| crystal | space group | case | theory | remark | highest phonon wavenumber at q = 0 (without LO–TO splitting) [1/cm] |
|---|---|---|---|---|---|
| PtMo | P-6m2 | - | hybrid DFT (HSE06) | without LO-TO splitting | 217 |
| AuLiNi6Pt4 | I4/mmm | on the lattice of Pt4Pd6LiAu | DFT-PBEsol | without LO-TO splitting | 303 |
| Ta3Si4 | I4/mmm | - | PET-OMat-S (machine-learned potential) | without LO-TO splitting | 335 |
| Ni4TiMg | F-43m | - | DFT-PBEsol | without LO-TO splitting | 400 |